First-principles data

According to PET-MAD, on structures that it relaxed and DFT didn't, the (001) surface of KPdSn3 [No. 107] (remark: on the first side of (001), C next to Pd, O to K, Pd and Sn) has a MLIP activation barrier E_a for CO2 dissociation from the gas phase at MLIP-optimized geometries of 0.75 eV, a MLIP activation barrier E_a for dissociation of adsorbed CO2 at MLIP-optimized geometries of 1.55 eV, a MLIP transition-state energy for CO2 dissociation on MLIP-relaxed structures of 0.75 eV and a MLIP energy of adjacent coadsorbed CO2 fragments (MLIP-relaxed structures) of 0.33 eV.